Crystal	Space group	System	Theory	Remark	Result
monoclinic WO3 (tungsten trioxide)	P21/c	palladium dopant on a tungsten site (Pd_W)	DD-RSH-CAM	-	minimum Pd–O interatomic distance in charge state -3 1.93 Å; palladium displacement from the lattice site in the -3 charge state 0.20 Å
baddeleyite-type hafnium oxide	-	scandium–silicon complex (Sc_Hf–Si_Hf), charge -2, spin 1/2, about C1 symmetry, nucleus: Si with 3 O at 1.66 to 1.68 Å, part of the defect and with the most spin	PBEsol on HSE06 geometries	-	Voronoi atomic spin population ρ 0.565 electrons
initially bare Ag(111), after adsorbing 10.4 F per nm²	-	reaction 1/2 F2(g) → F(surface), 0.86 nm² cell	r2SCAN+rVV10	this method missed its lab check; a rebuilt layer, which a real surface needn't reach	average ΔE of reaction over the coverage range from zero to the present coverage -2.62 eV; mean ΔE_rxn from 7.0 nm⁻² up to this coverage -2.35 eV
interstitial W in amorphous Si4O5N2	-	charge +1, mean over cells	r²SCAN	a learned potential made the glass	QTAIM charge of W at the start of migration 1.18 e; net spin moment at the initial site of the migration path 3 μB; d_NN(W) in the initial state of migration 1.97 Å; initial-state strain energy of the glass matrix for migration 3.73 eV
NbB2	P6/mmm	Mn on Nb's site	PBEsol on r2SCAN geometries	not checked against measurements	Mn impurity formation energy, referenced to bulk Mn and bulk Nb 1.69 eV
bare amorphous Al2O3	-	one impact of a neutral 25 eV Ar atom, incident along the normal, aimed at a point 0.1 Å from the middle of the widest gap between the top atoms, on a line that passes 0.60 Å from O 1.6 Å below the top and 1.78 Å from Al 1.7 Å below the top, slab at 0 K	r2SCAN molecular dynamics	not checked against measurements; one trajectory, not a mean; a learned potential made the glass	number of slab bonds broken and not re-formed between the remaining atoms after relaxation 2; number of new bonds in the slab between the atoms that remain, after relaxing 5
amorphous multicomponent oxide with In, Ga and Zn cations in a mole ratio of 2:1:2	-	In atom (bonded to 5 O at 2.08 to 2.19 Å), defect-free, quenched sample 6	r²SCAN	such values missed their lab check, which had only other elements; a learned potential made the glass	C_Q (e²qQ/h) of ¹¹⁵In -54 MHz; asymmetry parameter of the nuclear quadrupole interaction 0.65
reaction Mo(PhEt)2* → Mo(PhEt)* + PhEt* on Mo(110) precovered with 9.1 NH per nm²	-	1.75 nm² cell, PhEt: ethylbenzene	optB88-vdW//rev-vdW-DF2	the same calculation in rev-vdW-DF2 missed its lab check on clean surfaces' barriers; the program warned about an electronic state; the layer has a lower arrangement that the search missed; the path may rise further; only an estimate, as no saddle converged	forward activation barrier from the adsorbed reactant 1.82 eV
amorphous InGaO_x (In/Ga = 1/1)	-	In atom (bonded to 5 O; 3.10 Å from the defect) at an O vacancy holding one H (charge -1; as H on metal; the missing O was bonded to 3 In and 1 Ga; nearest metals Ga at 1.9 Å, In at 2.4 Å, In at 2.6 Å, In at 2.7 Å and In at 3.1 Å)	HSE06 on r2SCAN geometries	such values missed their lab check, which had only other elements; a learned potential made the glass; it may ionize in a larger cell; metals trap two of the electrons, and in HSE06 such forms are almost never as stable as charge +1; includes a lasting rearrangement of the glass	C_Q (e²qQ/h) of ¹¹⁵In 303 MHz
InAl3P4	P-43m	C on In's site, an ordered alloy	DD-RSH-CAM	a charge may not be stable; this method missed its lab check	(0/+1) CTL above the VBM 1.79 eV; (0/+1) CTL below the CBM 0.76 eV; (-1/0) CTL above the VBM 1.87 eV; (-1/0) CTL below the CBM 0.68 eV
amorphous InGaO_x (In/Ga = 1/2)	-	H atom (of a hydroxyl; nearest O at 0.971 and 2.37 Å; its O has Ga at 1.96 Å (which has 5 O), In at 2.23 Å (6 O)) at interstitial H (charge +1; as a hydroxyl; nearest metals Ga at 2.5 Å, Ga at 2.7 Å, Ga at 2.7 Å, In at 2.7 Å and Ga at 3.3 Å)	HSE06 on r2SCAN geometries	such values missed their lab check, which had only other elements; a learned potential made the glass	²H quadrupole coupling C_Q (eQV_zz/h) 0.282 MHz; asymmetry parameter of the nuclear quadrupole interaction 0.06
(101) surface of α-cristobalite SiO2 bearing 2.4 trimethylsiloxy and 2.4 OH groups per square nanometer	-	C atom (in a molecule with no bond to the surface; bonded to 3 H and C; one of 6 alike) of intact adsorbed Mo(NtBu)2(NMe2)2, coverage 0.61 per nm²	r2SCAN ΔSCF on r2SCAN+rVV10 geometries	its lab check passed, but had no case like this; one of several forms of this termination	E_B(C 1s) (adsorbate-free surface E_vac = 0, calibrated to one experimental line) 289.28 eV
amorphous InGaO_x (In/Ga = 3/1)	-	Ga atom (bonded to 6 O; 3.71 Å from the defect) at interstitial H (charge -1; as H on metal; nearest metals In at 1.8 Å, In at 1.9 Å, In at 3.0 Å, In at 3.1 Å and In at 3.1 Å)	r²SCAN	such values missed their lab check; a learned potential made the glass; usually not the lowest form at this charge	C_Q(⁷¹Ga) -27.2 MHz; asymmetry parameter of the nuclear quadrupole interaction 0.39
cubic SrF2 (strontium fluoride)	Fm-3m	fluorite-type structure, in shear on (111) along [11-2], other stresses relaxed	r²SCAN	-	Cauchy shear stress at 21% shear strain 7.90 GPa
the gas-phase protolysis PtF6 + CH3OH → Pt(CH3O)F5 + HF	-	-	PW6B95-D3(BJ)//ωB97X-D3(BJ)	the same calculation in ωB97M-V missed its lab check on activation energies; strong spin-orbit coupling is left out	enthalpy of the transition state at 298 K relative to the separated reactants for step 2 of 2 on the triplet pathway -44.8 kJ/mol
clean GaP(001)-(2×4), heterodimer-terminated	-	reaction H2O(g) → OH* + H* (dissociative adsorption; OH goes to the Ga atom and H to the P atom) at the two atoms of one dimer (bare Ga and bare P), 2.36 nm² cell	r2SCAN+rVV10	-	TS bond length of the new O-Ga bond 1.95 Å; TS bond length of the new H-P bond 1.60 Å; saddle-point distance R(O···H) of the bond broken in the reaction 1.43 Å; lower bound on the imaginary frequency of the transition state 1017 cm⁻¹
sphalerite-type cadmium telluride	-	osmium dopant on a cadmium site (Os_Cd), net spin 1 μB at charge +1 and 2 μB at charge 0	r2SCAN + one-dimensional multiphonon theory with HSE06 coupling	the spin is unsure; from an extrapolated curve; other routes probably dominate; such values missed their lab check badly, and real capture can be far faster	σ_n(T = 300 K) for direct multiphonon capture of an electron at a defect of charge +1 1e-15 cm²; direct MPE hole capture cross section at room temperature (initial charge 0) 1.5e-20 cm²
rock-salt magnesium oxide	-	scandium–titanium complex (Sc_Mg–Ti_Mg), charge +1, spin 1, about C2v symmetry, nucleus: O with 5 Mg at 2.08 to 2.12 Å and 1 Ti at 2.16 Å, 2.16 Å from the atom with the most spin, mean of 2 alike	r2SCAN on HSE06 geometries	in a test radical the isotropic part was over 25% off the all-electron value	¹⁷O isotropic hyperfine coupling constant -1.38 MHz; anisotropic ¹⁷O hyperfine coupling constant b (A∥ = a + 2b) -1.09 MHz
YCoGe2	Cmcm	-	r2SCAN with spin–orbit coupling	not checked against measurements	A_FS (sum of spin-up and spin-down) 22.4 Å⁻²; average carrier speed at the Fermi level 5.93 ×10⁵ m/s; N(E_F) 0.422 states/(eV atom)
Al on Ga's site near the interface of amorphous Al2O3 on amorphous InGaZnO4	-	2.6 Å into the amorphous InGaZnO4 from interface 2	TASK	one site in one model; shallow levels aren't counted	stable charge state across the a-InGaZnO4 band gap 0.00 e
bare Cu(100)	-	band of the rock of CH3 bonded to N (the 3rd highest in wavenumber of 4 such; one mode per cell) at the reacting site after the step SiMe3(NMe2) → SiMe3* + NMe2*, 1.0 nm² cell	PBEsol	such values missed their lab check in r2SCAN+rVV10; the product may have lower forms	vibrational frequency in the harmonic approximation 1049 cm⁻¹
anatase titanium dioxide	-	cobalt dopant on a titanium site (Co_Ti), net spin 3 μB at charge +2 and 2 μB at charge +1, in a metastable form at charge +2	DD-r2SCAN	the same atoms are lower as another defect; from an extrapolated curve; such values missed their lab check	reorganization energy in charge state +2, from the optimized geometry of charge state +1 0.98 eV; Huang–Rhys factor S for relaxation in charge state +2 from the geometry of charge state +1 23
cleavage of CH3OH* into CH3O* and H* on the Al/Cu-terminated (101) surface of θ-phase CuAl2	-	-	optB88-vdW//rev-vdW-DF2	the same calculation in rev-vdW-DF2 missed its lab check	forward activation barrier from the adsorbed reactant 0.40 eV; apparent activation barrier, referenced to the gas-phase reactant -0.34 eV
polar orthorhombic (Pca21) HfO2 with uncompensated vacancies on 3.12% of the O sites	-	(111) film at 0% biaxial strain, Hf32O62 cell, uniform polarization reversal with the polar and spacer layers swapping roles	r2SCAN+rVV10	-	average anion displacement during polarization switching, measured against the cations 0.578 Å; effective anion charge averaged over the switching path -2.01 e
W(110)-(2×1)-O (0.5 ML, threefold hollow sites) after adsorption of 14.2 Cl atoms/nm²	-	removal of one surface atom as WOCl4(g), 1.13 nm² cell	RPBE//r2SCAN+rVV10	not checked against measurements; a rebuilt layer, which a real surface needn't reach; an upper bound	E_rem, lowest value among the sites found, any ligands sourced from the surface -0.11 eV
zinc-blende GaAs	F-43m	S on As's site next to a vacancy of Ga, charge -2, C3v symmetry, local vibrational mode: the only one, 2-fold degenerate	r²SCAN	may lie within the host's longitudinal optical band	proportion of the vibrational mode's kinetic energy localised on the sulfur of the defect 0.72; kinetic energy fraction of the mode localised on the largest contributor of the 3 Ga neighbours at 2.38 Å from the defect S 0.06; fraction of the mode's kinetic energy on a Ga atom 2.38 Å from the defect's S atom (2nd largest fraction among 3 such atoms) 0.05; fraction of the mode's kinetic energy on a Ga atom 2.38 Å from the defect's S atom (3rd largest fraction among 3 such atoms) 0.05
diamond-cubic germanium	Fd-3m	bismuth–fluorine complex (Bi_Ge–F_i), at the measured lattice, charge 0, atom: Ge with 1 F at 1.94 Å, 3 Ge at 2.45 Å and 1 Bi at 2.80 Å, 1.9 Å from the defect	PBEsol ΔSCF on r2SCAN geometries	such values missed their lab check; one k-point can split like atoms by about 0.3 eV	Ge 2p core-level binding energy shift from the defect-free crystal 0.20 eV
Ga2O3 with an amorphous structure	-	Ga atom (neighbours O at 1.83 and 1.91 Å; H at 1.56 Å; nearest metal Ga at 2.70 Å; 1.12 Å from the defect) at an O vacancy with one H 2.1 Å away (charge 0; as H on metal; the missing O was bonded to 3 Ga; the metals nearest to the vacant site are Ga at 1.1 Å, Ga at 1.8 Å, Ga at 3.0 Å, Ga at 3.5 Å and Ga at 3.7 Å)	HSE06 on r2SCAN geometries	not checked against measurements; a learned potential made the glass; this method's Ga and In couplings were 30 to 70% too small in two measured radicals; the isotropic part lacks core polarization; this form is never the stable one in HSE06	a_iso for ⁶⁹Ga 56.0 MHz; ⁶⁹Ga principal hyperfine coupling (smallest in magnitude) -20.0 MHz; ⁶⁹Ga hyperfine principal value (intermediate in magnitude) -24.0 MHz; ⁶⁹Ga hyperfine principal value (largest in magnitude) 213 MHz
a shorted capacitor of wurtzite Al0.67Sc0.33N (0001) between Mo(110) electrodes	-	8 cation planes thick, ordered alloy with zigzag chains of the rarer cation, bcc Mo strained to fit the film, abrupt single-domain model, with W in place of the metal of the electrode's first plane at its top interface, at the top electrode	r2SCAN+rVV10	this method missed its lab check; includes any change in the interface's bonding	electron barrier change ΔΦ_n upon polarization switching (away from the electrode minus toward it) -0.49 eV; effective screening length λ -0.019 Å
amorphous GaZnO_x (Ga/Zn = 5/1)	-	O atom (bonded to 2 Ga and 1 Zn; 3.55 Å from the defect) at an O vacancy holding two H (charge +2; as one H on metal and a hydroxyl; the missing O was bonded to 3 Ga; nearest metals Ga at 1.9 Å, Ga at 2.0 Å, Ga at 2.1 Å, Zn at 3.0 Å and Ga at 3.1 Å)	r²SCAN	such values missed their lab check; a learned potential made the glass; the sign means little, as η is near 1	¹⁷O quadrupolar coupling constant C_Q 4.55 MHz; asymmetry parameter of the nuclear quadrupole interaction 0.96
lone Ta ad-atom on Ni(100)	-	-	RPBE	-	shortest adatom–Ni bond length at the global-minimum site 2.33 Å; height above the topmost atom of the clean surface at the most stable adsorption site 1.53 Å; net atomic charge from Bader analysis at the most stable site 0.83 e; magnitude of the Hirshfeld atomic spin population N↑ − N↓ of the adatom at the minimum-energy site 0.26 μB
alpha-gallium nitride	-	manganese–beryllium complex (Mn_Ga–Be_i), charge +2, Cs symmetry, local vibrational mode: the highest of 7	HSE06 at r2SCAN's lattice	-	vibrational frequency in the harmonic approximation 891 cm⁻¹